Simulation summary

## SiH2(NHtBu)2 adsorbed on bare cubic TaN(100), distorted, adsorbed as the whole molecule, 0.65 per square nanometre
r²SCAN+rVV10 results
remark: the thin slab distorts; the surface is metastable, as it has a lower form
shortest bond length between an N atom of the adsorbate and an Ta atom of the surface: 2.44 Å
shortest bond length between an H atom of the adsorbate and an Ta atom of the surface: 2.01 Å
shortest bond length between an Si atom of the adsorbate and an N atom of the surface: 1.73 Å
largest Si-H bond length change, adsorbed minus free molecule: 0.163 Å
largest Si-N bond length change, adsorbed minus free molecule: 0.092 Å
largest C-N bond length change, adsorbed minus free molecule: 0.047 Å

## Pca2₁ HfO<sub>2</sub> with an uncompensated oxygen-vacancy concentration of 4.69% of the O sublattice, stress-free Hf<sub>32</sub>O<sub>61</sub> cell, monodomain, 1 = long axis, 3 = polarization direction with fluorite as the nonpolar reference
r²SCAN+rVV10 results
remark: not checked against measurements
d33 piezoelectric coefficient: -3.9 pm/V
d31 piezoelectric coefficient: -1.6 pm/V
d32 piezoelectric coefficient: -1.8 pm/V
d15 piezoelectric coefficient: -1.6 pm/V
d24 piezoelectric coefficient: 6.8 pm/V
clamped-film piezoelectric coefficient d33,f along c: -5.06 pm/V

## InGaZnO<sub>4</sub> (amorphous, quench rate = 270 K/ps), O atom (neighbours Ga at 1.81 Å (which has 4 O), Ga at 1.82 Å (4 O), Zn at 2.00 Å (4 O); 2.37 Å from the defect) at an O vacancy (charge +2; the missing O was bonded to 1 In, 1 Ga and 1 Zn; nearest metals Zn at 2.0 Å, In at 2.3 Å, Ga at 2.5 Å, Zn at 3.1 Å and In at 3.3 Å), broadening width 1 eV, energies corrected to reproduce the experimental peak in ZnO
LAK with a full core hole on r²SCAN geometries results
remark: not checked against measurements; a learned potential made the glass
peak absorption cross section at the oxygen K edge (1st peak out of 2): 1.32 Mb
O K-edge XANES peak height (absolute cross section, 2nd of 2 peaks): 0.61 Mb

## the aqueous equilibrium [InF2(H2O)4]⁺ ⇌ [InF2(OH)(H2O)3] + H⁺
DLPNO-CCSD(T)/CBS//B3LYP-D4 plus ωB97M-V/SMD solvation with no outer waters and a literature proton hydration energy results
remark: the same calculation in ωB97M-V/SMD missed its lab check; the method's mean absolute error on like measurements is 4.4 log units; a structure keeps a stray imaginary mode
negative base-10 logarithm of the acid dissociation constant at 25 °C: 4.5

## densified a-SiO<sub>2</sub>, one N2 molecule, at the bottleneck of one simulation cell, within a ring of 7 Si and 7 O, centered 1.85 Å from the nearest atom of the unperturbed glass, shortest contact N···O 2.38 Å
transition-state theory on r²SCAN+rVV10 results
remark: not checked against measurements; the glass is a bond-switching model; uncertain by an order of magnitude or more; a real film may be far more permeable
decimal logarithm of the permeability P (mol m⁻¹ s⁻¹ Pa⁻¹) of that simulation cell in the dilute-gas limit at 25 °C: -58.8
decimal logarithm of the permeability P (mol m⁻¹ s⁻¹ Pa⁻¹) of that simulation cell in the dilute-gas limit at 200 °C: -42.9
decimal logarithm of the permeability P (mol m⁻¹ s⁻¹ Pa⁻¹) of that simulation cell in the dilute-gas limit at 400 °C: -34.7
decimal logarithm of the permeability P (mol m⁻¹ s⁻¹ Pa⁻¹) of that simulation cell in the dilute-gas limit at 900 °C: -26.4

## wurtzite zinc oxide [P6<sub>3</sub>mc, hexagonal], Ga<sub>Zn</sub>–N<sub>O</sub> center, charge 0, atom: Ga with 1 N at 1.84 Å and 3 O at 1.90 to 1.91 Å, part of the defect
r²SCAN ΔSCF results
remark: such values missed their lab check, which had only other elements
Ga 2p binding energy minus that of gallium substituting for zinc in charge state +1: -1.08 eV
Ga 2p initial-state CLS vs. Ga_Zn (q = +1): -0.93 eV
final-state contribution to the Ga 2p core-level shift relative to Ga on the Zn site in charge state +1: -0.15 eV

## gas-phase ion-pair formation e⁻ + iPrCpH → C7H9⁺ (SMILES C[CH]C1=CC=CC1) + CH3⁻ + e⁻, parent molecule: 1-isopropylcyclopentadiene
ωB97M-V//ωB97X-D3(BJ) results
remark: not checked against measurements
thermodynamic threshold (T = 0 K): 9.37 eV

## zincblende AlN with 8.33% La cation substitution, fully relaxed Al<sub>44</sub>La<sub>4</sub>N<sub>48</sub> supercell, one special quasi-random structure
HSE06 on r²SCAN+rVV10 geometries results
remark: not checked against measurements
valence band edge relative to the wurtzite VBM, with levels aligned at the anions: -0.44 eV
shift of the conduction band minimum from its wurtzite-phase value, referenced to the anions: -0.11 eV

## single Ru atom adsorbed at the B step edge (triangular microfacet) of Ni(111)
transition-state theory on r²SCAN+rVV10 with RPBE's prefactor results
remark: this method missed its lab check on barriers; the adatom is metastable, as it's lower once it enters or rearranges the surface
terrace hopping rate per path at 25 °C: 3e+10 s⁻¹
terrace hopping rate per path at 100 °C: 7e+10 s⁻¹

## hydrogenated a-SiCN containing 39 atom % H (Si<sub>36</sub>N<sub>22</sub>C<sub>28</sub>H<sub>54</sub> supercell), reaction Si-CH3 + HCl → Si-Cl + CH4 of one molecule with one Si-CH3 bond, at the bond giving the lowest saddle point located
r²SCAN+rVV10 results
remark: barely checked against measurements; the glass is a bond-switching model; probably about 0.2 eV too low, to judge by coupled cluster on molecules; a higher saddle may lie on the way
E<sub>a</sub> (from the molecule's lowest state next to the bond): 0.85 eV

## monoclinic ZrO2 [P21/c], Ru on Zr's site, net spin 2 μB at charge +2 and 3 μB at charge +1
DD-r²SCAN results
remark: the spin is unsure; a lower electronic state was found; the host also self-traps holes; such values missed their lab check
E<sub>abs</sub> for hole photoemission to the valence band from q = +2 (vertical): 2.25 eV

## one Au atom on free-standing monolayer h-BN with a six-atom hole (one ring) whose 6 rim atoms each carry one H
RPBE on r²SCAN+rVV10 geometries results
remark: not checked against measurements
energy barrier for passing through the monolayer from the landing site: 0.75 eV

## atomic F adsorbed on Si0.5Ge0.5(100), with OH on each dimer's Si and H on its Ge, on alternate sides of the row, coverage of 0.82 × 10¹⁴ cm⁻²
r²SCAN+rVV10 results
remark: one random arrangement of the alloy; a bond of the surface opens
net Bader charge of the adsorbate: -0.89 e
shift in the local vacuum level above the surface upon adsorption: 0.35 eV
size of the Hirshfeld-partitioned spin moment on the adsorbed species: 0.00 μB

## two-atom system of uncharged F and Re in free space, head-on approach along the lowest potential curve found, at the stated c.m. energy
scalar-relativistic LDA results
remark: not checked against measurements; lacks spin-orbit coupling, which matters here
internuclear separation at closest approach for E = 1 eV: 1.394 Å
internuclear separation at closest approach for E = 3 eV: 1.348 Å
internuclear separation at closest approach for E = 10 eV: 1.242 Å
internuclear separation at closest approach for E = 30 eV: 1.093 Å
internuclear separation at closest approach for E = 100 eV: 0.886 Å

## CHCHC(O)CHC + O → CCHC(O)CHC + OH reaction with all species adsorbed on Ru(0001)
optB88-vdW//rev-vdW-DF2 results
remark: the same calculation in rev-vdW-DF2 missed its lab check
transition-state energy relative to the separately adsorbed reactants: 1.53 eV

## gas-phase reaction AlH(CH<sub>3</sub>)<sub>2</sub> + HCl → Al(CH<sub>3</sub>)<sub>2</sub>Cl + H<sub>2</sub>
PW6B95-D3(BJ)//ωB97X-D3(BJ) results
enthalpy change of the reaction at 298 K: -162.4 kJ mol⁻¹

## bixbyite In2O3 [Ia-3], Sb on In's site, S6-symmetric In site, charge +2
HSE06 hybrid DFT results
on-site force constant of Sb along the softest direction: 28.2 eV/Å²
Sb self-force constant in the principal direction of intermediate stiffness: 38.5 eV/Å²
maximum principal value of the onsite force-constant tensor Φ<sub>ii</sub> of the antimony atom: 38.5 eV/Å²

## beta-Ga2O3 [C2/m], Pd on Ga's site, in its lowest form at each charge
r2SCAN meta-GGA results
remark: not checked against measurements
relaxation volume in charge state 0: 4.7 Å3

## amorphous HfO<sub>2</sub> with 6.7×10¹⁴ OH/cm², reaction HfCl4 → HfCl3* + Cl* at a full inhibitor layer of iodoethane (bound by EtI → C2H5* + I*; 1.7 per nm²), less one molecule per cell,, surface cell area 1.19 nm², p = 10 Pa
transition-state theory on ωB97M-V//r²SCAN+rVV10 results
remark: not checked against measurements; one patch of a glass that a learned potential made; the product can fall back, so it assumes a further step that takes 1 s; with estimated vibrations
log10(r<sub>net</sub> / s⁻¹) per site at 150 °C, competing reactions neglected: -15.8
log10(r<sub>net</sub> / s⁻¹) per site at 250 °C, competing reactions neglected: -12.6
log10(r<sub>net</sub> / s⁻¹) per site at 350 °C, competing reactions neglected: -10.4

## isolated Mo adatom on Cu(110) under 3% biaxial compressive strain
transition-state theory on RPBE with r²SCAN+rVV10's prefactor results
remark: not checked against measurements; the adatom is metastable, as it's lower once it enters or rearranges the surface; the adatom is partly embedded, or the surface buckles under it; the prefactor is assumed, and may be tenfold off; only a scale, as the barrier is under 3 kT
exchange frequency per pathway with a surface atom at 25 °C: 9.2e+11 s⁻¹
exchange frequency per pathway with a surface atom at 100 °C: 1.4e+12 s⁻¹
exchange frequency per pathway with a surface atom at 250 °C: 2.3e+12 s⁻¹
exchange frequency per pathway with a surface atom at 400 °C: 3e+12 s⁻¹

## [Ca(HO<sub>2</sub>)(H<sub>2</sub>O)<sub>6</sub>]+ in water, distorted dodecahedral, singlet, ligand bound by 1 O and 1 OH, protonated at coordinated O; ligand, in any protonation state: peroxide
ωB97M-V/SMD//B3LYP-D4 with no outer waters results
IAO charge on Ca: 1.75 e
HO<sub>2</sub> ligand group charge from intrinsic atomic orbital analysis: -0.93 e
average IAO charge per water ligand: 0.03 e
partial charge on the most positive H atom from intrinsic atomic orbital analysis: 0.426 e

## amorphous SiBCN containing 8 atomic percent hydrogen (modeled as Si<sub>28</sub>B<sub>24</sub>N<sub>54</sub>C<sub>8</sub>H<sub>10</sub>), reaction Si-N + NH3 → Si-NH2 + H-N of one molecule with one Si-N bond, for one 1.74 Å bond chosen as representative, with 4 N around the Si under attack and 1 B plus 2 Si around the leaving N, at 116° and 121° to the bond
r²SCAN on r²SCAN+rVV10 geometries results
remark: not checked against measurements; the glass is a bond-switching model; other bonds change too; this glass's gap and easiest reactions may be those of defects
initial-state energy (molecule next to the bond) referenced to the free gas and the bare glass: 0.67 eV

## two-atom system of uncharged H and Ca in free space, most stable electronic state found within the spin-unrestricted approach
scalar-relativistic LDA results
remark: unlike r2SCAN's
N↑ − N↓ at 0.125 Å separation: 1

## Fe on free-standing 1L h-BN with a V_B whose 3 under-coordinated rim atoms are replaced by O
RPBE on r²SCAN+rVV10 geometries results
remark: not checked against measurements; assumes that the spin changes freely
energy barrier for passing through the monolayer from the landing site: 1.76 eV

## exchange reaction VOCl<sub>3</sub>(g) + Zn(C<sub>2</sub>H<sub>5</sub>)<sub>2</sub>(g) → VO(C<sub>2</sub>H<sub>5</sub>)Cl<sub>2</sub>(g) + Zn(C<sub>2</sub>H<sub>5</sub>)Cl(g)
transition-state theory with Eckart tunneling on PW6B95-D3(BJ)//ωB97X-D3(BJ) results
remark: not checked against measurements
log10(k<sub>∞</sub>/cm³ molecule⁻¹ s⁻¹) at 100 °C: -16.6
log10(k<sub>∞</sub>/cm³ molecule⁻¹ s⁻¹) at 200 °C: -16.4
log10(k<sub>∞</sub>/cm³ molecule⁻¹ s⁻¹) at 300 °C: -16.2
log10(k<sub>∞</sub>/cm³ molecule⁻¹ s⁻¹) at 400 °C: -16.1

## disordered RuO2 layer on Ru(0001), with 3.8 OH per nm² (a model of ruthenium's native oxide) versus amorphous SiO2 with 4.1 OH per nm², initial uptake of tricarbonyl(trimethylenemethane)ruthenium after the inhibitor aniline (100 Pa; a layer with a one-molecule gap in each cell wherever it stays), precursor at 10 Pa
transition-state theory on optB88-vdW//r²SCAN+rVV10 (no better than guessing on published processes) results
remark: r2SCAN+rVV10 missed its lab check on sticking probabilities; first steps on ideal surfaces, not a film's selectivity; one patch of a glass that a learned potential made; the limits are for a further step that takes 1 s or no time; the reference surface relaxed to a lower form; the slab has a lower form; this approach missed its lab check on selectivity; uptake on oxidised Ru is rough
lower bound on log₁₀(r_Ru,ox/r_SiO<sub>2</sub>) for oxidized Ru at 250 °C: -6.1
lower bound on log₁₀(r_Ru,ox/r_SiO<sub>2</sub>) for oxidized Ru at 350 °C: -5.0
upper limit of the base-10 logarithm of the uptake rate on oxidised ruthenium relative to SiO<sub>2</sub> at 250 °C: -1.9
upper limit of the base-10 logarithm of the uptake rate on oxidised ruthenium relative to SiO<sub>2</sub> at 350 °C: 0.5

## ion-pair production in the gas phase (e + IrF<sub>5</sub> → IrF<sub>4</sub>⁺ + F⁻ + e)
PBE0-D3(BJ)//ωB97X-D3(BJ) results
remark: not checked against measurements; a ground state's spin is unsure
thermodynamic threshold (T = 0 K): 10.72 eV

## gas-phase ion-pair formation e⁻ + EtCOMe → CH3CHC(O)CH3⁺ (rearranged) + H⁻ + e⁻, parent molecule: 2-butanone
PBE0-D3(BJ)//ωB97X-D3(BJ) results
remark: not checked against measurements
thermodynamic threshold (T = 0 K): 10.08 eV

## gaseous SiCl3(OMe), name: trichloro(methoxy)silane
ωB97M-V//ωB97X-D3(BJ) results
remark: not checked against measurements
vertical ionisation energy (VIE): 11.38 eV
adiabatic ionization potential: 10.60 eV
AEA: 0.32 eV
first VDE of the corresponding monoanion: 2.49 eV

## monoclinic (P21/c) Hf0.5Zr0.5O2 with Ti on 6.25% of the cation sites, clamped to the polar phase's (111) plane at -1% biaxial strain, in its own lowest orientation, one quasi-random Hf15Zr15Ti2O64 cell
DFT-LDA results
remark: not checked against measurements; the monoclinic phase is strongly distorted
mean static relative permittivity at constant strain: 23.3
clamped static ε<sub>⊥</sub>, with the long axis at approx. 55° and the twofold axis at approx. 55° to the film normal and the normal within its acute angle: 21.6
average high-frequency dielectric constant ε<sub>∞</sub>: 5.24
smallest principal component of the clamped static dielectric tensor: 16.7
second-largest principal static permittivity at constant strain: 22.8
ε<sub>max</sub>^S (static, largest principal value): 30.5

## amorphous 2:1:2 indium-gallium-zinc oxide, In atom (bonded to 6 O; to 5 O without the defect; 3.90 Å from the defect) at an O vacancy holding two H (charge 0; as two H on metals; the missing O was bonded to 2 In, 1 Ga and 1 Zn; nearest metals Zn at 1.9 Å, In at 2.2 Å, Ga at 2.3 Å, In at 2.6 Å and Zn at 3.1 Å)
r2SCAN meta-GGA results
remark: such values missed their lab check, which had only other elements; a learned potential made the glass; includes a lasting rearrangement of the glass
¹¹⁵In NMR quadrupolar coupling parameter C_Q: 201 MHz
EFG asymmetry parameter η: 0.86

## N(CH<sub>3</sub>)<sub>2</sub>(ads) → CH<sub>3</sub>NCH<sub>2</sub>(ads) + H(ads) on the Rh(111) surface
RPBE//rev-vdW-DF2 results
E<sub>a</sub> from the adsorbed reactant: 0.53 eV